Simulation summary

HfTaNbN3 [P3m1, trigonal] | r²SCAN+SOC | density of states within about 0.4 eV of the Fermi level 0.269 states/eV per atom
Ru4FeAl5 [P4/mmm, tetragonal], (110) slab, slab thickness = 4.2 Å | hybrid DFT (HSE06) | calculated band gap 0.00 eV